Computed values

Compound & Space group & System & Method & D(E) averaged from about 0.4 eV below to about 0.4 eV above E_F [states/eV per atom] \\
\hline
A15 V3Au & Pm-3n & Lu substituting for Au, 1 in 8 & r2SCAN & 1.286 \\